First-principles data

Q: What does r2SCAN+rVV10 give for the reaction Si-C + CH3OH → Si-OCH3 + H-C of one molecule with one Si-C bond in H-containing amorphous SiOCN (11 at.% H, simulated as Si<sub>40</sub>O<sub>40</sub>N<sub>18</sub>C<sub>10</sub>H<sub>14</sub>) (at one 1.84 Å bond picked as typical, with the attacked Si bonded to 1 O and 3 C, and the leaving C to 2 H and 2 Si at angles of 105°, 109° and 114° to the bond) (remark: this method missed its lab check on reaction energies; the glass is a bond-switching model)?
A: The free energy of reaction (each gas at 1 bar, 25 °C) is 1.28 eV, the free energy of reaction (each gas at 1 bar, 400 °C) is 2.01 eV and the free energy of reaction (each gas at 1 bar, 900 °C) is 2.94 eV.

Task: estimate the HSE06 on r2SCAN geometries result for an In atom (with a share of the trapped electrons; neighbours O at 2.23, 2.33, 2.41 and 2.53 Å; nearest metal Ga at 3.05 Å; 3.9 Å from the defect) at interstitial H (charge -1; as a hydroxyl; nearest metals Ga at 2.3 Å, Ga at 2.5 Å, Ga at 2.5 Å, Ga at 2.6 Å and Ga at 2.7 Å) in a-InGaZnO (In:Ga:Zn = 1:4:1) (remark: such values missed their lab check, which had only other elements; a learned potential made the glass; it may ionize in a larger cell; metals trap two of the electrons, and in HSE06 such forms are almost never as stable as charge +1).
Answer: quadrupole coupling C_Q of ¹¹⁵In -237 MHz and field-gradient asymmetry η 0.29

Task: estimate the B2GP-PLYP-D3(BJ)//ωB97X-D3(BJ) result for the gas-phase dissociative electron attachment e⁻ + AlMe2(iPr-amd) → AlMe(iPr-amd) + CH3⁻ (iPr-amd: N,N'-diisopropylacetamidinato) (remark: not checked against measurements).
Answer: thermochemical threshold energy at 0 K 3.67 eV

Task: estimate the LAK on r2SCAN geometries result for an In atom (bonded to 5 O; 2.94 Å from the defect) at an O vacancy holding two H (charge +2; as one H on metal and a hydroxyl; the missing O was bonded to 3 In and 1 Ga; nearest metals Ga at 2.0 Å, In at 2.1 Å, In at 2.2 Å, In at 2.4 Å and In at 3.6 Å) in amorphous ternary oxide containing indium and gallium in a mole ratio of 3 to 1 (remark: such values missed their lab check, which had only other elements; a learned potential made the glass).
Answer: quadrupole coupling C_Q of ¹¹⁵In 229 MHz

Q: What does RPBE give for Pt segregant at the Al-terminated Rh(111)/α-Al<sub>2</sub>O<sub>3</sub>(0001) coincidence interface (one solute atom per 0.75 nm², matched at 3:1 surface cells, rotated by 30°, Al2O3 strained by -2.2% and -2.2%) (remark: not checked against measurements; an idealized interface, with no sites tried inside the Al2O3; the cell's two interfaces act on each other across the thin layer)?
A: The segregation energy from a substitutional site in bulk Rh (negative if bound) (most stable site) is -0.02 eV.

Task: estimate the HSE06 result for Zr on Al's site in wurtzite AlN (space group P63mc) (charge 0, spin 1/2, about Cs symmetry, nucleus: N with 3 Al at 1.87 Å and 1 Zr at 2.22 Å, 2.22 Å from the atom with the most spin).
Answer: isotropic ¹⁴N hyperfine coupling a -2.74 MHz, axial ¹⁴N hyperfine coupling b (A∥ = a + 2b) 1.58 MHz, quadrupole coupling eQVzz/h of ¹⁴N 0.45 MHz, field-gradient asymmetry η 0.41, net spin on the atom (in its Voronoi cell) 0.053 electrons and net s spin on the atom (in its PAW sphere) -0.001 electrons

Task: estimate the PBEsol on r2SCAN geometries result for iridium interstitial in amorphous Ga<sub>2</sub>O<sub>3</sub> (charge +3, Fermi level at mid-gap, mean over cells' lowest sites) (remark: not checked against measurements; a learned potential made the glass; the glass settled further in some cells).
Answer: solution energy (against bulk Ir) 1.16 eV and solution energy (against a free Ir atom) -7.22 eV

Task: estimate the r2SCAN result for Zr on Si's site next to Zr on Si's site in α-quartz SiO2 (space group P3221) (net spin 0 μB at charge 0 and 1 μB at charge -1, in a metastable form at charge -1) (remark: the same atoms are lower as another defect; the pair isn't bound at some charges; one vibration describes it poorly; such values missed their lab check).
Answer: Huang Rhys factor (charge 0, from the geometry of charge -1) 65, effective phonon energy (charge 0, along the 0/-1 configuration coordinate) 16 meV, effective phonon energy (charge -1, along the 0/-1 configuration coordinate) 17 meV and emission width at 0 K (hole capture at charge -1) 0.54 eV

Task: estimate the CCSD(T)//ωB97X-D3(BJ) result for the gas-phase dissociation RuCpH(CO) → RuCp(CO) + H (remark: not checked against measurements; some of this molecule's thresholds have a large triples correction).
Answer: bond dissociation energy at 0 K 3.06 eV

Task: estimate the rev-vdW-DF2 result for SiHCl2 adsorbed on Si-terminated C54-TiSi2(111) precovered with 10.3 CH3 per nm² (1.36 nm² cell) (remark: the surface itself rearranges; includes a transfer of charge that depends on the cell, and is probably overstated; the layer has a lower arrangement that the search missed; may include a further rebuilding of the surface).
Answer: net Bader charge on the adsorbate -0.48 e, work function change on adsorption 1.31 eV and highest harmonic wavenumber of the adsorbate 2001 cm-1

Task: estimate the r2SCAN+rVV10//rev-vdW-DF2 result for MoO<sub>2</sub>Br<sub>2</sub>* → MoO<sub>2</sub>Br* + Br* on Mo-precovered, Si-terminated tetragonal MoSi<sub>2</sub>(112) (19.4 Mo/nm²) (1.24 nm² cell) (remark: the same calculation in rev-vdW-DF2 missed its lab check on clean surfaces' barriers; the surface itself rearranges; an adsorbed state may be short-lived; it may split as it lands; the layer rearranges into a lower form than its reference; only an estimate, as no saddle converged).
Answer: activation barrier from the adsorbed reactant 0.33 eV

Q: What does BEEF-vdW on rev-vdW-DF2 geometries give for an ordered monolayer of the carboxylic acid C5H10O2 (R-COOH → RCOO* + H*, R = butyl, H* on a surface anion) on bare rutile GeO2(110) (4.2 molecules per nm², 3 per cell) (remark: not checked against measurements; sensitive to the slab's thickness; protons moved, so the layer isn't quite the equation's product)?
A: The reaction energy per molecule (from the uncoated surface and the gas, negative if favourable) is -1.44 eV.

Task: estimate the r2SCAN+rVV10 on r2SCAN geometries result for an extra Ni atom in amorphous HfAl2O5 (charge +3, Fermi level at mid-gap, mean over cells' lowest sites) (remark: not checked against measurements; a learned potential made the glass; the glass settled further in some cells).
Answer: solution energy (against bulk Ni) 2.84 eV and solution energy (against a free Ni atom) -2.01 eV

Task: estimate the r2SCAN+rVV10 result for the etch step *ZnBr + *O + HBr(g) → *ZnBr-Br + *O-H, where Br is shared with Zn (HBr splitting its H-Br bond; once the site has reacted with 1 HBr) on bare wurtzite ZnO(10-10) (1.34 nm² cell).
Answer: calculated gap of the thin slab with its surface states (before the step) 1.26 eV and calculated gap of the thin slab with its surface states (with the products adsorbed) 1.27 eV

Q: What does r2SCAN give for the 14 O atoms (those within 4 Å of the defect) at an O vacancy (charge +2; the missing O was bonded to 2 In, 1 Ga and 1 Zn; nearest metals Ga at 2.0 Å, In at 2.1 Å, Zn at 2.2 Å, In at 2.2 Å and In at 3.4 Å) in a-InGaZnO (In:Ga:Zn = 3:2:1) (remark: not checked against measurements; a learned potential made the glass; without the cell's charged background, about 0.2 eV higher per unit of positive charge)?
A: The mean initial-state O 1s binding-energy shift (relative to the same atoms without the defect) is 0.19 eV.

Q: What does harmonic transition-state theory on RPBE//rev-vdW-DF2 give for dissociation of adsorbed Cu(cyclo[CCHCHCHCH]) into Cu* and cyclo[CCHCHCHCH]* on Cu(111)?
A: The log10 of the backward rate constant in s⁻¹ (300 °C, per site at unit coverages) is 11.5.